Simulation summary

Si(001)-2×1 with adsorbed H on all spectator sites, gain peak (mostly the symmetric B-H stretch of BH2 bonded to Ge and Si) in the infrared difference spectrum (after less before, reacting groups only, field normal to the surface, 20 cm-1 line width) of the step B2H6(g) → BH3* + BH3(g) (at the two atoms of one dimer (bare Si and bare Ge)), in-plane cell area of 2.4 nm²
functional: r2SCAN+rVV10
remark: the product may have lower forms
harmonic vibrational frequency: 2528 cm^-1